Simulation summary

compound  space group  case  method  remark  result
trigonal Zr5Te6  P-3m1  Nb-for-Zr substitution (site 1 of 4), 1 in 15  DFT-PBEsol  -  substitutional energy 1.56 eV
triclinic CuS2C2O6F6  P-1  -  HSE06+D3(BJ)  doubtful  electron effective mass m* 7.47 m_0
Cd5Hg3S4Se4  R3m  -  DFT-r2SCAN  -  unit-cell edge length a 4.257 Å; unit-cell parameter c 83.55 Å
Ga3AlN4  R3m  neutral Ga vacancy (site 3 of 3), 32-atom cell  revTPSS  -  computed HOMO-LUMO gap 0.431 eV
hexagonal Sc2Co3Pt  P6_3/mmc  neutral antisite Co on the Pt sublattice, 36-atom cell  DFT-PBEsol  -  mean outward displacement of first-shell atoms from the defect site -0.051 Å; largest displacement of a host atom 0.077 Å
CoFCl  P21/m  -  r2SCAN+rVV10  -  formation energy per atom -1.62 eV/atom
monoclinic BaSrHfSe4  Pm  -  DFT-PBEsol  -  harmonic mean of the directional hole effective masses 1.109 m_0
Ba2Mg4Te5S  C2  -  RS-DDH  -  computed VBM–CBM gap 1.83 eV
PtCuGa4  P4/mmm  (101) surface, 6.7 Å film  WC  -  density of states within about 0.2 eV of the Fermi energy 0.287 states/eV per atom
InAlCl6  -  S-for-Cl substitution in a sheet, 1 in 24  r2SCAN+D3(BJ)-ATM  -  net magnetic moment of the simulation cell (spin only) 1 μB; maximum spin magnetic moment on a single atom 0.669 μB
tetragonal CdZn4Te5  I-4  (1 0 0)-oriented surface, 4.9 Å film  HISS+SOC  -  computed VBM–CBM gap 2.82 eV
triclinic InClBr2  P1  sheet, 2 layers  DFT (LDA)  -  ionization potential (IP) 7.58 eV
Nb4N5  I4/m  In substituting for Nb, 1 in 16  DFT-r2SCAN  -  substitutional energy 4.36 eV
orthorhombic Ge5Si9C2  Pmm2  neutral Ge vacancy defect (next to 2 C and 2 Si), 32-atom cell  DFT-HSE06  -  density of states within about 0.4 eV of the Fermi energy 0.093 states/eV per atom
Sc3BC3  -  (110) film, about 12 Å thick (on the ordered crystal's own axes), with Zr for the outermost Sc  DFT-PBEsol  -  density of states within about 0.2 eV of the Fermi energy 0.287 states/eV per atom
monoclinic CaY2HfAs4  P2/m  vanadium-for-Hf substitution, 1 in 4  DFT-r2SCAN  -  unit-cell edge length a 6.954 Å; length of lattice vector b 4.044 Å; unit-cell parameter c 7.047 Å; average of the 6 shortest interatomic distances from the doping site 2.754 Å; per-atom volume change ΔV/V0 -0.469 %
tetragonal Sr3Hf3HO8  I4  far pair  r2SCAN+rVV10  doubtful: the cell's symmetry or starting geometry may have kept it from a lower structure  defect–defect interaction energy (negative if attractive) -0.286 eV
orthorhombic Ag2SnTiS4  Pmn2_1  -  DFT-r2SCAN  doubtful  harmonic mean of the directional hole effective masses 1.265 m_0
cubic ScRhNiZn  F-43m  Fe-for-Ni substitution, 1 in 8  optPBE-vdW  -  density of states within about 0.4 eV of the Fermi energy 0.476 states/eV per atom
cubic AuSnSb  F-43m  neutral antisite Sn on the Au sublattice, 24-atom cell, from the pure elements  DFT-PBEsol  -  formation enthalpy 0.88 eV
tetragonal NiAg6Zn  P4/mmm  -  DFT-r2SCAN  -  mass per unit volume 10.01 g/cm3; mean NN distance 2.813 Å; unit-cell edge length a 5.673 Å; unit-cell parameter c 3.977 Å; mean separation ⟨d⟩ between silver and its 12 closest neighbors 2.828 Å
tetragonal AgTaO3  P4/mbm  (1 0 1)-oriented surface, 9.6 Å film  DFT-r2SCAN  -  surface energy per unit area 0.96 J/m^2
rhombohedral Rb3K2CuAs2  R-3m  -  HISS  -  single-crystal elastic constant C44 4.63 GPa; highest Γ-point phonon frequency of the simulation cell 259.1 cm-1; Hill-averaged Poisson ratio 0.296; polycrystalline longitudinal sound velocity 2.955 km/s; polycrystalline transverse sound velocity 1.591 km/s; elastic Debye temperature θD 164.8 K
orthorhombic K2CuVSe4  Fddd  (1 0 0)-oriented surface, 5.5 Å film  DFT-HSE06  -  ionization potential (IP) 4.28 eV